First-principles data

GaSb with 10^20.56 beryllium dopant atoms per cubic centimetre, synthesized at 700 °C with the anion share set to 0.9
functional: our DFT code (r²SCAN)
remark: in holes, at the solubility limit
log10 of the doping limit per cm³: 20.64

ZrN (B1) at N richness 0.65
functional: Quantum ESPRESSO (PBE, unrelaxed)
mean work function: 2.54 eV
spread of the work function: 0 meV

In₂Ge₃Te₃O₁₈ (P3̄c1)
functional: r2SCAN meta-GGA
formation energy: -1.42 eV per atom

Pt overlayer on Ir/Ru(0001) (−1% applied strain, 150 °C)
functional: our DFT code (PBE)
d-band centre: -2.63 eV
lowest exchange energy with the second layer: 0.59 eV
CO adsorption energy: -1.24 eV
M-CO stretch of atop CO: 500 cm⁻¹